Calculated properties

- zirconium carbosulfide MAX phase, at 5 GPa: GGA-PBEsol unit-cell parameter a 3.356 Å, unit-cell parameter c 12.02 Å, D_calc 6.415 g/cm3, nearest-neighbor distance averaged over all atoms 2.377 Å, shortest center-to-vertex distance in the C coordination polyhedron 2.291 Å, longest center-to-vertex distance in the C coordination polyhedron 2.291 Å; vs lab value: Zr2CS (P63/mmc) at ambient pressure: density 6.2 g/cm³ (theoretical density from lattice parameters); Zr2CS (hexagonal, P63/mmc) at ambient pressure: a = 3.4, c = 12.11 Å
- InGe (space group I-4m2): GGA-PBE N(E) within ~0.2 eV of E_F 0.485 states/eV per atom
- ordered Mg0.5Zn0.5O (space group P4/mmm), +1% uniaxial strain along [100]: rigid-ion Morse (force field) E(ε) − E(0) 0.767 meV/atom, uniaxial stress (+ tensile, − compressive) 2.626 GPa
- Li3NbS4 (space group P-43m): PET-MAD-S 1.6 (machine-learned potential) cell volume per atom 28.0 Å^3/atom
- ordered W0.25Mo0.75S2 (space group Pmm2), -3% biaxial strain in the (010) plane: GFN1-xTB (tight binding) (remark: doubtful: it relaxed to a cell whose proportions differ from the given one's by over 8%) computed band gap E_g 1.48 eV
- Al12CuAgIr2 (space group P3m1), at 5 GPa: GGA-PBEsol cell volume per atom 15.4 Å^3/atom
- PbTiCSn (space group Pmm2), at 2 GPa: PBE+D3(BJ) unit-cell parameter a 3.445 Å, lattice parameter b 3.490 Å, unit-cell parameter c 7.026 Å, D_calc 7.583 g/cm3, nearest-neighbor distance averaged over all atoms 2.254 Å, shortest center-to-vertex distance in the Sn coordination polyhedron 2.138 Å
- NiCrSb (space group F-43m): GGA-PBEsol cell volume per atom 16.2 Å^3/atom